Hf2RuRh in Fm-3m by PBEsol => bulk modulus 206 GPa
Ca3Ag2Al in P4/mmm by MACE-MPA-0 (machine-learned potential) => bulk modulus 34 GPa
Mg2Be2SSe3 in P3m1 by PBEsol => bulk modulus 62 GPa
Zn3PCl3 in Pm by PBEsol => bulk modulus 29 GPa
BaCa2O3 in Immm by PBEsol => bulk modulus 86 GPa
NbRuNiAl in P4mm by MACE-MPA-0 (machine-learned potential) => bulk modulus 193 GPa
LaScGa2 in P4/mmm by PBEsol => bulk modulus 70 GPa
Ta2Ni4Al3Ge3 in I4/mmm by PBEsol => bulk modulus 170 GPa
wurtzite MgS in P63mc, started as wurtzite by PBEsol => bulk modulus 58 GPa; vs measured: MgS (Fm-3m): bulk modulus = 78.9 GPa
KTlPb2Cl6 in R3 by PBEsol => bulk modulus 22 GPa
Ba2SrCaTe4 in I4/mmm by LDA => bulk modulus 39 GPa
Ti2AgAu5 in Cmmm by PBEsol => bulk modulus 168 GPa
FeCo2PtN in P4/mmm by HSE06 => bulk modulus 178 GPa
AgGa5S4Se4 in P-42m by PET-OMat-S (machine-learned potential) => bulk modulus 30 GPa
CaRhSn in P4/nmm by HSE12s => bulk modulus 66 GPa
CsIn2NbTe4 in I-42m by PBEsol => bulk modulus 17 GPa